Calculated properties

Within PBEsol, Au₂B₂Ni₃ (space group C2/m, No. 12) is found to have a density of states within about 0.2 eV of the Fermi level of 0.388 states/eV per atom. Within BLYP+SOC, CoFeRu₂ (space group P4/mmm, No. 123) is found to have a density of states within about 0.2 eV of the Fermi level of 1.275 states/eV per atom, a largest spin moment on one atom of 0.538 μB and a largest orbital moment on one atom, in size of 0.016 μB. Within PBEsol, Ag₂Cu₂InMgSc₂ (space group P4̄m2, No. 115) is found to have a density of states within about 0.2 eV of the Fermi level of 0.549 states/eV per atom, a shear modulus (Hill average) of 36.89 GPa, a Young's modulus (Hill average) of 97.97 GPa, an elastic constant C11 of 159.9 GPa, an elastic constant C12 of 42.12 GPa and an elastic constant C13 of 83.45 GPa. Within revTPSS, Fe₂Se₂Tl (space group I4/mmm, No. 139) is found to have a density of states within about 0.2 eV of the Fermi level of 0.401 states/eV per atom, a spin polarisation near the Fermi level of 38.28 % and a largest spin moment on one atom of 2.696 μB. Measurements on Fe3Si (Fm-3m) find an ordered moment of 2.23 μB (DO3, for Fe, D site, 8 nearest Fe neighbours, neutron diffraction). Fe₃Si (space group Fm3̄m, No. 225) was studied in PBEsol, where its density of states within about 0.2 eV of the Fermi level equals 0.904 states/eV per atom, its mean Fermi velocity equals 2.086 10⁵ m/s, its spin polarisation near the Fermi level equals 13.19 % and its largest spin moment on one atom equals 2.484 μB. Within MS1, AgSnBi2Te4 (space group P2/m) (at 2 GPa) (remark: doubtful) is found to have a density of states within about 0.2 eV of the Fermi level of 0.549 states/eV per atom. CMoN₂Ti₄ (space group P6̄m2, No. 187) was studied in PBEsol, where its density of states within about 0.2 eV of the Fermi level equals 0.555 states/eV per atom. Within LDA, MgCo2 (space group Fd-3m) (spins tetrahedral) is found to have a density of states within about 0.2 eV of the Fermi level of 1.614 states/eV per atom, a largest spin moment on one atom of 0.506 μB and an energy relative to the parallel start of 66.56 meV per Co atom.